Computed values

With r²SCAN+rVV10, we obtain for antipolar orthorhombic (Pbca) Hf0.5Zr0.5O2 with Ba on 3.12% of the cation sites and Ta on 6.25% of the cation sites (stress-free, one quasi-random Zr15Hf14Ta2BaO64 cell) (remark: not checked against measurements) an energy relative to the polar orthorhombic Pca2_1 phase of -18.2 meV per formula unit.

Calculations on monoclinic ZrO2 of space group P21/c doped with La (3.12% of cation sites) and Sc (3.12% of cation sites), compensated by vacancies on 1.56% of O sites (relaxed lattice parameters and positions (zero stress), one Zr30LaScO63 SQS, no configurational averaging) with r²SCAN (remark: not checked against measurements) yield an energy relative to the polar orthorhombic Pca2_1 phase of -37.0 meV per formula unit.

With LDA, we obtain for tetragonal (P42/nmc) ZrO2 co-doped with 3.12 at.% Ba and 3.12 at.% W (cation basis) (relaxed lattice parameters and positions (zero stress), one Zr30BaWO64 SQS, no configurational averaging) (remark: the same calculation in r2SCAN+rVV10 missed its lab check) an energy relative to the polar orthorhombic Pca2_1 phase of 1.1 meV per formula unit.

With LDA, we obtain for monoclinic Hf0.5Zr0.5O2, space group P21/c, doped with holmium (12.5% of cation sites) and containing 3.12% compensating oxygen vacancies (relaxed lattice parameters and positions (zero stress), one Hf14Zr14Ho4O62 SQS, no configurational averaging) (remark: not checked against measurements) an energy relative to the polar orthorhombic Pca2_1 phase of -15.2 meV per formula unit.

With LDA, we obtain for the tetragonal P42/nmc phase of HfO2 in which lanthanum replaces 12.5% of the cations, filling consecutive cation planes normal to the polar phase's b axis one at a time, and 3.12% of the oxygen atoms are removed for charge balance (Hf28La4O62 supercell, cell shape and volume relaxed to zero stress) (remark: the same calculation in r2SCAN+rVV10 missed its lab check; the tetragonal cell is distorted, and is tetragonal only on average) an energy relative to the polar orthorhombic Pca2_1 phase of -20.8 meV per formula unit.

With r²SCAN+rVV10, we obtain for ZrO2 + 9.38 at.% Y + 9.38 at.% V (cation basis), orthorhombic Pbca, antipolar (relaxed lattice parameters and positions (zero stress), one Zr26Y3V3O64 SQS, no configurational averaging) (remark: not checked against measurements; the polar phase is strongly distorted) an energy relative to the polar orthorhombic Pca2_1 phase of 25.0 meV per formula unit.

Calculations on HfO2 in its antipolar Pbca polymorph with 12.5% of the cation sites occupied by Y, 3.12% O vacancies for compensation and a layered dopant arrangement filling adjacent cation planes in turn normal to the polar phase's b direction (Hf28Y4O62 supercell, cell shape and volume relaxed to zero stress) with r²SCAN+rVV10 (remark: not checked against measurements) yield an energy relative to the polar orthorhombic Pca2_1 phase of 0.8 meV per formula unit.

With PBEsol, we obtain for the P21/c monoclinic phase of ZrO2 with La dopants on 12.5% of cation sites and W co-dopants on 6.25% (relaxed lattice parameters and positions (zero stress), one Zr26La4W2O64 SQS, no configurational averaging) (remark: not checked against measurements; the monoclinic phase is strongly distorted) an energy relative to the polar orthorhombic Pca2_1 phase of -35.4 meV per formula unit.